First-principles data

## otherwise H-covered Si(001)-2×1, band of the Ge-Cl stretch of Cl bonded to Ge (one mode per cell) at the reacting site after the step SiH3Cl(g) → SiH3* + Cl* (at the two atoms of one dimer (bare Ge and bare Ge)), 2.4 nm² cell
PBEsol results
remark: not checked against measurements; the product may have lower forms; rough, from few k-points
infrared intensity (per cell, summed over both in-plane directions): 21 km/mol